DFT results

O<sub>3</sub>SrTi in R3m / GGA-PBE / length of lattice vector a 5.576 Å / unit-cell parameter c 6.857 Å / mass density 4.951 g/cm³ / average nearest-neighbour interatomic distance 2.050 Å / Sr–neighbour distance averaged over the 12 closest atoms 2.794 Å; vs experiment: O3SrTi (Pm-3m): density = 5.13 g/cm³ (specific gravity)
Cd2ZnSSe2 in I-4m2, (100) surface, 4.2 Å film / LDA / ionization potential (IP) 5.85 eV
(001)-oriented HfSi<sub>4</sub>Ti surface in P2/c, 12.1 Å slab / GGA-PBEsol / average nearest-neighbour interatomic distance 2.524 Å / slab thickness between the outermost nuclei 10.90 Å / minimum distance between any two atoms 2.398 Å
CaSi<sub>2</sub>Zn<sub>2</sub> in Imm2, neutral missing Si atom (v<sub>Si</sub>) (4-fold site), 25-atom simulation cell / optB88-vdW / density of states N(E) averaged over approximately E<sub>F</sub> ± 0.4 eV 0.288 states/eV per atom
InN in F-43m, (110) surface, 10.6 Å film / PBE+D3 / conduction band minimum below the vacuum level 4.81 eV; vs experiment: InN (P63mc): electron affinity = 5.8 eV
SiGe in Cm, Ga substituting for Si (site 2 of 6), 1 in 18 / LDA / energy of substitution 0.36 eV
(101)-oriented GaNaSe<sub>2</sub> surface in I4/mcm, 9.9 Å slab / GGA-PBE / conduction band minimum below the vacuum level 3.46 eV
AlIr, thin (110)-oriented layer, ca. 11 Å thick, outermost aluminum exchanged for gallium / GGA-PBEsol / density of states N(E) averaged over approximately E<sub>F</sub> ± 0.2 eV 0.323 states/eV per atom